Computed values

ordered GaP0.5Sb0.5 in P3m1, No. 156, P3m1 order with 25% unlike pairs by SevenNet-0 (machine-learned potential) => average volume per atom 25.0 Å³ per atom